| Compound | Symmetry | Theory | Heat of formation [eV atom⁻¹] |
|---|---|---|---|
| EuNi9Sn2 | P4/mbm | PBE+U | -0.1 |